Computed values

Formula; Symmetry; Functional; Result
Cs3Co2F9; C2/c; r2SCAN+U; hole mass (along [10−1]) 17 m_e
Cs5PS4Cl2; Amm2; r2SCAN+rVV10; hole mass (along a) 1.3 m_e